Compound & Symmetry & System & Method & Result \\
\hline
LaYbSe3 & Cmcm & (001) surface, ending in Se over Yb and, on the other side, ending in LaSe over Se & r²SCAN+rVV10 & average surface energy 0.87 J/m2; tensile surface stress averaged over both faces and all in-plane directions -0.5 N/m \\
CaPd2Al3 & P6/mmm & (10-10) surface, ending in 2 Al over Pd and, on the other side, ending in Pd over Ca & DFT-r2SCAN & average surface energy 1.37 J/m2; tensile surface stress averaged over both faces and all in-plane directions 1.0 N/m \\
(11-20) alpha-UOF4 surface & - & outermost layer 2 F, subsurface F and, on the other side, outermost layer F, subsurface UOF2 & DFT-r2SCAN & average surface energy 0.17 J/m2; occupied surface-state energy relative to the VBM 0.70 eV; tensile surface stress averaged over both faces and all in-plane directions 0.0 N/m \\
(103) Ba2TaO4 surface & I4/mmm & outermost layer O, subsurface O and Ba and, on the other side, outermost layer O, subsurface Ba & DFT-r2SCAN & average surface energy 0.87 J/m2; tensile surface stress averaged over both faces and all in-plane directions -0.4 N/m \\